Simulation summary

Formula & Space group & System & Functional & Result \\
\hline
WTlOBr4 & C2/m & +1.6% biaxial strain parallel to (100), zero out-of-plane strain & r²SCAN & density of states N(E) averaged over approximately E_F ± 0.2 eV 0.878 states/eV per atom \\
WRu5 & P-62m & - & r²SCAN & density of states N(E) averaged over approximately E_F ± 0.2 eV 0.731 states/eV per atom; direction-averaged Drude plasma frequency 5.507 eV; basal-plane Drude plasma energy ħω_p 5.762 eV; ρ_0λ averaged over transport directions 8.359 10⁻¹⁶ Ω m²; ρλ figure of merit for basal-plane transport 7.716 10⁻¹⁶ Ω m²; (ρλ)_c 10.03 10⁻¹⁶ Ω m² \\
HfRu2B2 & I4/mmm & under 8 GPa & HSE & density of states N(E) averaged over approximately E_F ± 0.2 eV 0.344 states/eV per atom \\
BaLaPt4 & F-43m & - & GGA-PBEsol & density of states N(E) averaged over approximately E_F ± 0.2 eV 0.663 states/eV per atom; G_H 54.55 GPa; Young's modulus (Voigt–Reuss–Hill average) 145.4 GPa; elastic stiffness constant C11 205.1 GPa; elastic stiffness constant C12 114.4 GPa; elastic stiffness constant C44 61.73 GPa \\
Zr3AgZn2 & P4/mmm & (001) in-plane biaxial strain of +1.6% & r²SCAN & density of states N(E) averaged over approximately E_F ± 0.2 eV 0.680 states/eV per atom; total energy per atom referenced to zero strain 2.338 meV per atom; mean in-plane stress σ_∥ (positive = tensile) 1.210 GPa \\
YMgAl4 & F-43m & - & GGA-PBEsol & density of states N(E) averaged over approximately E_F ± 0.2 eV 0.709 states/eV per atom; direction-averaged Drude plasma frequency 4.605 eV; ρ_0λ averaged over transport directions 11.99 10⁻¹⁶ Ω m² \\
B2 ruthenium aluminide & Pm-3m & +1% biaxial strain parallel to (110), zero out-of-plane strain & r²SCAN & density of states N(E) averaged over approximately E_F ± 0.2 eV 0.783 states/eV per atom; mean Fermi speed 5.671 10⁵ m/s; direction-averaged Drude plasma frequency 7.865 eV; ρ_0λ averaged over transport directions 5.662 10⁻¹⁶ Ω m²; total energy per atom referenced to zero strain 4.291 meV per atom; mean in-plane stress σ_∥ (positive = tensile) 4.982 GPa \\
Ti3Mo2Ni & P4/mmm & - & PBEsol+SOC & density of states N(E) averaged over approximately E_F ± 0.2 eV 1.094 states/eV per atom \\
CoAlGe & P4/nmm & (110) in-plane biaxial strain of +2% & HSE & density of states N(E) averaged over approximately E_F ± 0.2 eV 0.258 states/eV per atom; spin polarization near E_F -0.73 %; largest local magnetic moment (spin contribution) 0.981 μB; total energy per atom referenced to zero strain 9.138 meV per atom; mean in-plane stress σ_∥ (positive = tensile) 5.154 GPa \\
ZrCoGa5 & P4/mmm & - & HSE & density of states N(E) averaged over approximately E_F ± 0.2 eV 0.296 states/eV per atom \\
LaGe5 & Immm & (100) in-plane biaxial strain of +2.25% & r2SCAN+SOC & density of states N(E) averaged over approximately E_F ± 0.2 eV 0.411 states/eV per atom; total energy per atom referenced to zero strain 9.754 meV per atom; mean in-plane stress σ_∥ (positive = tensile) 3.127 GPa \\
LaAg2Al3 & P6/mmm & - & WC & density of states N(E) averaged over approximately E_F ± 0.2 eV 0.312 states/eV per atom \\